Calculations on MoF6 adsorbed on the bare (111) facet of Rh (not dissociated, surface concentration 1.01E14 cm-2) with vdW-DF2 (remark: the same calculation in r2SCAN+rVV10 missed its lab check) yield a ΔE_ads (negative means binding) of -0.55 eV. Calculations on a vacancy of N next to a vacancy of Si in β-Si3N4 (P63/m) (charge +1, spin 1, on the N site with 3 Si at a mean 1.73 Å, about C1 symmetry, nucleus: N with 2 Si at 1.71 to 1.72 Å, 3.02 Å from the atom with the most spin) with r2SCAN on HSE06 geometries yield a ¹⁴N nuclear quadrupole coupling constant of 4.15 MHz and a Voronoi spin population of the atom of 0.731 electrons. With RPBE ΔSCF on r2SCAN+rVV10 geometries, we obtain for a C atom (bonded to 3 H and C) of intact adsorbed BuNH2 on half-monolayer (2×1) phase of O in triply coordinated sites on Mo(110) (coverage = 0.89/nm2) (remark: its lab check passed, but had no case like this; the hole is probably overscreened in this small cell) a C 1s binding energy (referenced to the Fermi level, calibrated to one measured line) of 284.83 eV. Calculations on the aqueous cleavage of the Sn-O bond of Sn(OH)3-OZn(OH)(H2O)2 (a cluster model of an oxide of In, Ga, Zn or Sn, such as IGZO or ITO) by HF (3 further explicit waters, etchant at 1 mol/L, a path on which the metal first binds the new group) with ωB97M-V/C-PCM//B3LYP-D4 (remark: this method missed its lab check; includes the metal's uptake of water; the metal may hold too few waters; forms with a further bridge, which can be much lower, were left out) yield a ΔG of the product complex vs. separated reactants (25 °C) of -103.3 kJ/mol. With r2SCAN+rVV10, we obtain for aluminum- and yttrium-doped Pca2_1 ZrO2 with the two dopants on 6.25% and 6.25% of the cation sites respectively and 3.12% of the O sites vacant for charge compensation (σ = 0, single SQS configuration, Zr28Al2Y2O62) (remark: not checked against measurements; a more distorted form of the stress-free polar phase is lower) an orientationally averaged ε∞ of 4.83. With RPBE on rescaled r2SCAN geometries, we obtain for the bound F–vacancy pair, with the vacancy on the Ir site, in AlIr (Pm-3m, cubic) (remark: not checked against measurements; the real crystal is probably full of vacancies, unlike this ideal one) a log₁₀(N_vac/N_host) for a trapped F fraction of 0.5 at T = 100 °C of -46.3, a log₁₀(N_vac/N_host) for a trapped F fraction of 0.5 at T = 400 °C of -26.2 and a log₁₀(N_vac/N_host) for a trapped F fraction of 0.5 at T = 800 °C of -16.8. With rev-vdW-DF2, we obtain for I in place of one W atom 5.1 Å below the Si-terminated tetragonal WSi2(112) surface (remark: this method missed its lab check on pure metals; metastable, as a structure with a displaced host atom lies lower) a substitution energy ΔE_sub (I source: HI gas minus 0.5 H2, W sink: solid W) of 6.95 eV. With transition-state theory on r2SCAN+rVV10, we obtain for the reaction HfI4 → HfI3* + I* at a full inhibitor layer of ethanol (bound by EtOH → C2H5O* + ½ H2; 5.7 per nm²) on clean (0001) surface of ruthenium (10 Pa gas pressure, 1.57 nm² cell) (remark: not checked against measurements; a product has no bond to the surface, and might desorb; from a constrained structure, not a true saddle; includes a rearrangement of the surface; other bonds change too; the inhibitors move aside, over an unknown barrier; the top may be a constrained point on the way into the layer; with estimated vibrations) a base-10 logarithm of the reverse rate coefficient in s⁻¹ at 250 °C of -29.0. Calculations on the point defect Ru_{Si} in CoSi2 (Fm-3m, cubic) with r2SCAN + defect scattering theory (remark: not checked against measurements) yield a dilute-limit defect resistivity per at.% of 22.8 μΩ cm per at.%. Calculations on a single Mg atom on freestanding graphene with a double vacancy with rev-vdW-DF2 on r2SCAN+rVV10 geometries (remark: not checked against measurements; leaving the opening costs more) yield an energy barrier for passing through the monolayer from its lowest-energy site of 0.47 eV. With optB88-vdW//rev-vdW-DF2, we obtain for the surface reaction PH2(ads) → PH(ads) + H(ads) on the Mo/N-terminated (001) plane of β-Mo2N (remark: not checked against measurements; the program warned about an electronic state) a surface reaction energy ΔE, each adsorbate in its own cell of -1.06 eV. Calculations on SiH2Cl* → SiHCl* + H* on the Mo/Si-terminated (110) surface of tetragonal MoSi2 with RPBE//rev-vdW-DF2 yield a transition-state energy relative to the adsorbed reactant of 0.32 eV. With ωB97M-V//ωB97X-D3(BJ), we obtain for the gas-phase dissociative ionization e⁻ + GeMe3Br → GeMe3⁺ + Br + 2 e⁻ (remark: not checked against measurements) a thermodynamic threshold (T = 0 K) of 10.05 eV. With r2SCAN+rVV10, we obtain for the reaction Si-O + NH3 → Si-NH2 + H-O of one molecule with one Si-O bond in Si27C18O45H54 model of organosilicate glass (SiCOH) with a methyl-to-silicon ratio of 2:3 (at one 1.63 Å bond picked for a low product, with the attacked Si bonded to 3 O and 1 C, and the leaving O to 2 Si at an angle of 138° to the bond, in the product) (remark: the glass is a bond-switching model) a q_Bader(attacked Si) of 3.11 e, a net atomic charge of the leaving O from Bader analysis of -1.50 e, a q_Bader(N of the molecule) of -1.60 e and a q_Bader(transferred H) of 0.65 e. Calculations on the gas-phase dissociative ionization e⁻ + RuMeCl3 → RuCl3⁺ + CH3 + 2 e⁻ with PBE0-D3(BJ)//ωB97X-D3(BJ) (remark: not checked against measurements; a ground state's spin is unsure) yield a thermodynamic threshold (T = 0 K) of 11.47 eV. Calculations on a Cl atom (in Cl2Si; bonded to Si; one of 2 alike) of reacted SiCl2 (turned into Cl2HOSi (with OH from the slab, on Al)) on amorphous Al2O3 with 7.2 OH groups/nm² (coverage = 0.90/nm2) with r2SCAN on r2SCAN+rVV10 geometries (remark: one small patch, and a learned potential made the glass; the surface is metastable, as it has a lower form; other products may be lower) yield a ground-state q_Bader(Cl) of -0.77 e, a q_Bader(Cl) with the core hole (hole charge included) of 0.01 e, an increase in the adsorbate's Bader electron population with the core hole (an overestimate of the charge transfer) of 0.17 and an initial-state Cl 2p3/2 CLS range over like atoms (max − min) of 0.24 eV. With DFT-HSE06, we obtain for N_O in amorphous In-Ga-Zn-O (In:Ga:Zn = 3:1:2) (remark: a learned potential made the glass; not checked against measurements, and a related check on crystals missed) a standard deviation of the ε(+1/-1) transition level across defect sites of 0.23 eV and a site-to-site spread (1σ) in the (+1/-1) defect level position above Ev of 0.26 eV. Calculations on the etch step (*O)3Si(OH) + HF(g) + HF(g) → (*O)2SiF(OH) + *OH + HF(g) (HF breaking the Si-O back bond, with a second HF as the proton's relay) on silanol-terminated alpha-cristobalite SiO2 (101) surface, 4.9 OH nm⁻², all single silanols (in-plane supercell area: 1.63 nm2) with r2SCAN+rVV10 (remark: not checked against measurements) yield a total adsorption energy of both molecules before reaction, negative if bound of -1.37 eV, an energy change of reaction, separated reactants to products after desorption of -0.05 eV, a most favorable ΔEr among the sites examined, with reactants and products both at infinite separation of -0.47 eV and an energy of the adsorbed products relative to the separated reactants, before desorption of -0.67 eV. Calculations on a Si dangling bond (backed by three Si, a centre of the Pb family) near the interface of Si2N2O layer on Si(001) (0.8 Å into the Si from interface 1, total charge 0, reaction: Si• + HF → Si-F + H) with HISS (remark: one path at one site in one model; the released atom ends up bonded, not free; an end point may not be fully relaxed; not checked against measurements) yield a reverse barrier of 2.12 eV. With scalar-relativistic r2SCAN, we obtain for the Ne + Ag system (two neutral atoms in free space) (in the lowest electronic state located) a highest occupied molecular orbital energy at a separation of 1.1 Å of -2.01 eV, a highest occupied molecular orbital energy at a separation of 1.2 Å of -2.68 eV, a highest occupied molecular orbital energy at a separation of 1.3 Å of -3.19 eV, a highest occupied molecular orbital energy at a separation of 1.4 Å of -3.51 eV, a highest occupied molecular orbital energy at a separation of 1.5 Å of -3.73 eV and a highest occupied molecular orbital energy at a separation of 1.6 Å of -3.89 eV. Calculations on V_O + F near the interface of a-HfO2 on a-SiO2 (depth in a-HfO2 = 0.3 Å, relative to interface 1) with DFT-HSE06 (remark: one site in one model; its depth differs with its charge; not checked against measurements) yield a binding energy of F relative to a free F atom (positive if bound), charge state +1 before and after binding of 6.88 eV. With DFT-HSE06, we obtain for free-standing monolayer SnS (puckered) a calculated band gap, Eg of 2.23 eV. With r2SCAN ΔSCF, we obtain for P on Si's site next to a vacancy of Si in 4H-SiC (P63mc) (4H polytype, charge -3, on the Si site with 4 C at 1.88 to 1.89 Å and the Si site with 4 C at 1.89 to 1.90 Å, atom: P with 4 C at 1.69 to 1.85 Å, part of the defect) (remark: such values missed their lab check, which had only other elements) a P 2p core-level shift with respect to P_Si in the +1 charge state of -2.00 eV, an initial-state component of the P 2p XPS chemical shift, referenced to phosphorus substituting for silicon in the +1 charge state of -1.99 eV and a P 2p XPS shift due to final-state effects (referenced to phosphorus substituting for silicon in the +1 charge state) of -0.01 eV. Calculations on the reaction C6H13S* → C6H12 + S* + H* at a full inhibitor layer of hexanethiol (bound by HexSH + OH* → C6H13S* + H2O; 4.2 per nm²) on amorphous HfO2 with 6.7 OH/nm² (1.19 nm² periodic slab model) with transition-state theory on rev-vdW-DF2//r2SCAN+rVV10 (remark: r2SCAN+rVV10 missed its lab check on layers' densities and losses; one patch of a glass that a learned potential made; the loss may only thin the layer; with estimated vibrations) yield a log₁₀ of the net reaction rate per surface site (s⁻¹) at 150 °C, side reactions ignored of -10.3, a log₁₀ of the net reaction rate per surface site (s⁻¹) at 250 °C, side reactions ignored of -5.8, a log₁₀ of the net reaction rate per surface site (s⁻¹) at 350 °C, side reactions ignored of -2.8 and a log₁₀ of the net reaction rate per surface site (s⁻¹) at 450 °C, side reactions ignored of -0.6.